Computed values

Formula, Symmetry, System, Functional, Remark, Result, experimental value
ordered Ga0.75Al0.25N, Cm, +1% biaxial strain in the (001) plane, DFT (PBE), -, "energy relative to the unstrained cell 2.358 meV/atom; mean in-plane stress, positive in tension 3.350 GPa", -
Ca3 O9 Sn1 Ti2, P4/mmm, -, MACE-MPA-0 (machine-learned potential), -, energy of formation -2.89 eV per atom, -
Al1 As1 In1 P1, R3m, +1.6% biaxial strain in the (11-20) plane, DFT (LDA), doubtful: it includes the strain energy of another functional's geometry, energy relative to the unstrained cell 18.84 meV/atom, -
rutile GeO2, P42/mnm, "+2% biaxial strain in the (001) plane, other dimensions held", DFT (PBE), -, theoretical band gap 0.89 eV, "unstrained GeO2 (rutile, P42/mnm): band gap 4.68 eV"
Cu3 F8 Zn1, Cmmm, -, revPBE, -, density of states within about 0.4 eV of the Fermi level 0.422 states/eV per atom; spin polarisation near the Fermi level -93.41 %; largest spin moment on one atom 0.751 μB, -
C1 Si1 Ta2, Pmmn, at 12 GPa, LDA (VWN), -, density of states within about 0.2 eV of the Fermi level 0.528 states/eV per atom, -
Br1 P1 Ti1, P-6m2, +0.75% biaxial strain in the (0001) plane, vdW-DF2, doubtful: the gap is so narrow that the bands may be crossed or inverted, theoretical smallest direct gap 0.190 eV, -
cubic LaAlO3, Pm-3m, +2.25% shear strain between [110] and [001], PBE0@PBE, -, theoretical band gap 5.75 eV, unstrained LaAlO3 (perovskite): band gap 5.6 eV (d-state bandgap)
tetragonal PbTiO3, P4mm, +1.5% uniaxial strain along [100], PET-OMAD-S (machine-learned potential), without LO-TO splitting, top optical phonon 624 cm⁻¹, "unstrained PbTiO3 (tetragonal, P4mm): highest zone-centre phonon 794 cm⁻¹ (single crystal, A1(LO3) mode, Raman)"
Hf4 Sn1 Zn1, C2/m, -3% biaxial strain in the (001) plane, revPBE, -, "density of states within about 0.2 eV of the Fermi level 0.499 states/eV per atom; energy relative to the unstrained cell 17.73 meV/atom; mean in-plane stress, positive in tension -4.139 GPa", -
Al2 B3 Ga1 N6, P3m1, -, DFT (PBEsol), -, static permittivity 10.2, -
Co1 Mn1 O6 Y2, P-6m2, -, DFT (PBEsol), not the ground state, density 5.362 g/cm³; mean distance to the nearest neighbour 1.955 Å; lattice constant a 3.507 Å; lattice constant c 11.27 Å; mean distance from the Co site to its 5 nearest neighbours 1.949 Å, -
Al1 As1 Bi1 In1, Pmm2, on the lattice of InAlAsSb, DFT (PBEsol), doubtful, shear modulus (Hill average) 22.16 GPa; Young's modulus (Hill average) 59.18 GPa; Poisson's ratio (Hill average) 0.335; longitudinal speed of sound in a polycrystal 3.797 km/s; transverse speed of sound in a polycrystal 1.891 km/s; elastic Debye temperature 206.8 K, -
Co1 Cr1 Cu1 Fe1, F-43m, -, DFT (LDA), "doubtful: the cells may be in different spin or electronic states, so their differences needn't come from the stated change", largest spin moment on one atom 2.187 μB, -
ZnPbO2, P4mm, -1% uniaxial strain along [100], rev-vdW-DF2, -, "energy relative to the unstrained cell 0.018 meV/atom; uniaxial stress, positive in tension -0.051 GPa", -
cubic BaZrO3, Pm-3m, -1% uniaxial strain along [111], MACE-MPA-0 (machine-learned potential), -, "energy relative to the unstrained cell 0.957 meV/atom; uniaxial stress, positive in tension -1.995 GPa", -